Simulation summary

Q: What does r2SCAN+rVV10 on rescaled rev-vdW-DF2 geometries give for H in place of one Ir atom in the top plane of the Ir(111) surface (H sits at the side of the vacancy, whose formation is included) (remark: the same calculation in rev-vdW-DF2 missed its lab check on pure metals)?
A: The substitution energy (H taken from gaseous ½ H2, Ir returned to solid Ir) is 1.04 eV and the segregation energy E_seg with respect to the same type of site at a depth of 4.4 Å (negative if this site is favoured) is -1.03 eV.